Within DFT (LDA), GeSi2Sn2 [R-3m, No. 166] is found to have a volume per atom of 25.6 Å³ per atom.
IrMgPtSc [P4mm, No. 99] was studied in DFT-r2SCAN, where its phonon-limited basal-plane resistivity at 300 K equals 14.48 μΩ·cm, its ρ_ph(300 K) along c equals 7.152 μΩ·cm, its electron-phonon coupling constant λ equals 0.098 and its conduction-electron mean free path at 300 K equals 27.92 nm.